Calculated properties

When hexagonal barium cuprate (P6/mmm) (double counting: following, kelvin: 600) is calculated with r2SCAN+DMFT at 600 K, paramagnetic, the paramagnet's gap by DMFT is 0.0 eV, the mass enhancement by DMFT is 1.19, the electronic heat capacity coefficient γ by DMFT, per formula unit is 2.2 mJ/(mol K²), the paramagnet's largest lasting local moment along one axis by DMFT is 0.08 μB and the largest instantaneous local moment along one axis by DMFT is 0.66 μB.
When tetragonal Cu2Mn5LiKAs5 (P4/nmm) (double counting: fixed, kelvin: 600) is calculated with r2SCAN+DMFT at 600 K with a fixed double counting, paramagnetic, the paramagnet's gap by DMFT is 0.0 eV, the paramagnet's largest lasting local moment along one axis by DMFT is 3.79 μB and the largest instantaneous local moment along one axis by DMFT is 3.91 μB.
We ran PBEsol+DMFT at 600 K with U = 9.3 eV and a fixed double counting, paramagnetic on monoclinic Al2MgCu3O6 (C2/m) (u: 9.3, double counting: fixed, bands: pbesol, kelvin: 600) and found that its paramagnet's gap by DMFT is 0.0 eV, its mass enhancement by DMFT is 1.57, its electronic heat capacity coefficient γ by DMFT, per formula unit is 26.5 mJ/(mol K²), its paramagnet's largest lasting local moment along one axis by DMFT is 0.21 μB and its largest instantaneous local moment along one axis by DMFT is 0.65 μB.
When Cr4InGeC2 (P63/mmc) (double counting: fixed, bands: pbesol, kelvin: 300) is calculated with PBEsol+DMFT at 300 K with a fixed double counting, paramagnetic, the paramagnet's gap by DMFT is 0.0 eV, the mass enhancement by DMFT is 2.03, the electronic heat capacity coefficient γ by DMFT, per formula unit is 45.4 mJ/(mol K²), the paramagnet's largest lasting local moment along one axis by DMFT is 0.62 μB and the largest instantaneous local moment along one axis by DMFT is 2.19 μB.
When hexagonal Co4CrTi3Si4 (P-62m) is calculated with PBEsol+DMFT at 600 K with a fixed double counting, paramagnetic, the paramagnet's gap by DMFT is 0.0 eV, the instantaneous local moment by DMFT is 2.96 μB and the lasting local moment by DMFT is 2.42 μB.
We ran PBEsol+DMFT at 600 K with J = 0.1 eV and a fixed double counting, paramagnetic on rhombohedral Mo6NbS8 (R-3) (j: 0.1, double counting: fixed, bands: pbesol, kelvin: 600) and found that its paramagnet's gap by DMFT is 0.0 eV, its mass enhancement by DMFT is 1.47, its electronic heat capacity coefficient γ by DMFT, per formula unit is 29.2 mJ/(mol K²), its paramagnet's largest lasting local moment along one axis by DMFT is 0.73 μB and its largest instantaneous local moment along one axis by DMFT is 1.66 μB. Measurements on Mo6NbS8 (Chevrel phase, R-3) find a band gap of 0 eV (a metal, no gap).
We ran r2SCAN+DMFT at 300 K with a fixed double counting, paramagnetic on triclinic Ti2Hf2MgK3Te10 (P-1) (double counting: fixed, bands: r2scan, kelvin: 300) and found that its paramagnet's gap by DMFT is 0.0 eV, its paramagnet's largest lasting local moment along one axis by DMFT is 0.43 μB and its largest instantaneous local moment along one axis by DMFT is 1.50 μB.
When orthorhombic TiInPbS4 (Pnma) (double counting: fixed, bands: pbesol, kelvin: 600) is calculated with PBEsol+DMFT at 600 K with a fixed double counting, paramagnetic, the paramagnet's gap by DMFT is 0.0 eV, the mass enhancement by DMFT is 1.60, the electronic heat capacity coefficient γ by DMFT, per formula unit is 18.9 mJ/(mol K²), the paramagnet's largest lasting local moment along one axis by DMFT is 0.57 μB and the largest instantaneous local moment along one axis by DMFT is 1.56 μB.